{"formula": "amorphous phase of Zr2Al2O7", "case": "one N2 molecule, at one cell's bottleneck, in a ring of 3 Al, 2 Zr and 5 O atoms, centred 0.52 Å from the nearest atom of the undisturbed glass, closest contact N to O 2.16 Å", "xc": "transition-state theory on r2SCAN+rVV10", "remark": "not checked against measurements; a learned potential made the glass; bonds of the glass change; for the intact gas, which may also react with the glass; uncertain by an order of magnitude or more; a real film may be far more permeable", "log10 of that cell's dilute-gas permeability in mol/(m s Pa) at 25 °C": -87.5, "log10 of that cell's dilute-gas permeability in mol/(m s Pa) at 200 °C": -60.8, "log10 of that cell's dilute-gas permeability in mol/(m s Pa) at 400 °C": -47.3}